Calculated properties

In2SnS (space group I-42d) was studied in GGA-PBEsol, where its bulk modulus equals 42 GPa.
NbAu (space group Cmme) was studied in HISS, where its density of states within about 0.2 eV of the Fermi level equals 0.562 states/eV per atom and its mean Fermi velocity equals 5.628 10⁵ m/s.
Within PET-OMat-S (machine-learned potential), ordered W0.5Mo0.5Si2 (space group P4/nmm) is found to have a lowest optical phonon at the zone centre (negative if imaginary) of 93.40 cm⁻¹.
Within PET-MAD-S 1.6 (machine-learned potential), Ti4Si3Ge (space group Cmmm) is found to have an energy of formation of -0.5 eV/atom.
Within r2SCAN+SOC, MgHfPt4Zn2 (space group P4/mmm) is found to have an energy of formation of -0.8 eV/atom.
Within HSE, GaIn3N3As (space group P3m1) is found to have a volume of 17 Å³/atom.
PtAu2 (space group C2/m) was studied in r²SCAN, where its mean distance from the Pt site to its 12 nearest neighbours equals 2.865 Å.
Within PET-OMAD-S (machine-learned potential), Ag2Al2SeS3 (space group C2) is found to have a shear modulus (Hill average) of 18.17 GPa, a Young's modulus (Hill average) of 50.01 GPa, a highest zone-centre vibration of the computed cell of 427.9 cm⁻¹, an energy of mixing from AgAlSe2 and AgAlS2 in the I-42d structure of 2.545 meV/atom, a Poisson's ratio (Hill average) of 0.376 and a longitudinal speed of sound in a polycrystal of 4.612 km/s.
Within r²SCAN, In5GaP6 (space group P3m1) is found to have an energy of formation of -0.4 eV/atom.
epsilon-InSe was studied in vdW-DF3-opt2, where its lowest optical phonon at the zone centre (negative if imaginary) equals 18.77 cm⁻¹.
Within r²SCAN, Ti2HfNi (space group P4/mmm) is found to have a resistivity from phonons at 300 K (in the basal plane) of 55.40 μΩ cm, a resistivity from phonons at 300 K (along c) of 73.96 μΩ cm, an electron-phonon coupling constant λ of 0.689 and an electrons' mean free path at 300 K of 2.275 nm.
CoB (space group Pnma) was studied in HSE (remark: without LO-TO splitting), where its top optical phonon equals 729 cm-1.
Within PET-OMAD-S (machine-learned potential), CaSeO4 (space group I41/amd) is found to have an elastic constant C44 of 34.45 GPa, a Poisson's ratio (Hill average) of 0.312, a longitudinal speed of sound in a polycrystal of 5.493 km/s, a transverse speed of sound in a polycrystal of 2.869 km/s and an elastic Debye temperature of 399.6 K.
Bi4P2Se3 (space group P-3m1) was studied in r2SCAN+D3(BJ) (remark: without LO-TO splitting), where its top optical phonon equals 265 cm-1.
V2MoCo9 (space group P-3m1) was studied in RPA@PBEsol (remark: doubtful: it includes the strain energy of another functional's geometry), where its energy of mixing from VCo3 and MoCo3 in the Pm-3m structure equals -11.38 meV/atom.
CsLiPtF6 (space group P312) was studied in GGA-PBEsol (remark: doubtful), where its hole mass (harmonic mean over directions) equals 6.109 m_e.